Computed values

| Crystal | Space group | Functional | Result | lab value |
|---|---|---|---|---|
| vanadium oxydifluoride | I4cm | DFT-HSE06 | calculated least direct gap 4.09 eV; density 3.22 g/cm³; energy above competing phases 15 meV/atom | VOF2 (phase not stated): density 3.396 g/cm³ (293 K, pycnometry) |
| H6 Mg2 Sr1 | P4/mmm | DFT-HSE06 | calculated least direct gap 3.77 eV | - |
| H1 I3 | P2_1/c | DFT-HSE06 | calculated least direct gap 2.35 eV | - |
| zinc-blende GaN | F-43m | DFT-HSE06 | calculated least direct gap 3.00 eV; calculated band gap with spin-orbit coupling 3.00 eV | band gap 3.23 eV (β, 300 K, direct) |
| rubidium difluorophosphate | Pnma | DFT-HSE06 | calculated least direct gap 7.34 eV | - |
| SnTe | R3m | DFT-HSE06 | calculated least direct gap 0.34 eV | SnTe (rock-salt, Fm-3m): band gap 0.3 eV (0 K, direct) |
| Al1 O3 Rb3 | C2/m | DFT-HSE06 | calculated least direct gap 4.29 eV | - |
| Ba1 O2 Tl2 | R-3m | DFT-HSE06 | calculated least direct gap 2.58 eV | - |
| LaP3O9·3H2O | P-6 | DFT-HSE06 | calculated least direct gap 7.78 eV | - |
| Ca2ScSbO6 | P21/c | DFT-HSE06 | calculated least direct gap 5.98 eV | - |
| cryolite-type sodium yttrium chloride | - | DFT-HSE06 | calculated least direct gap 6.66 eV; calculated band gap with spin-orbit coupling 6.63 eV | - |
| magnesium thiochromite | Fd-3m | DFT-HSE06 | calculated least direct gap 2.87 eV | - |
| As2 Ca1 Fe1 O7 | P2_1/c | r2SCAN+U | calculated least direct gap 2.12 eV | - |
| La4 Li1 Ni1 O8 | Cmmm | DFT-HSE06 | calculated least direct gap 3.73 eV; density 6.92 g/cm³; energy above competing phases -19 meV/atom | - |
| Al1 Nb3 O9 | P-6c2 | DFT-HSE06 | calculated least direct gap 5.53 eV; calculated band gap with spin-orbit coupling 5.35 eV | - |
| Be1 Cd4 Te5 | I-4 | DFT-HSE06 | calculated least direct gap 1.98 eV | - |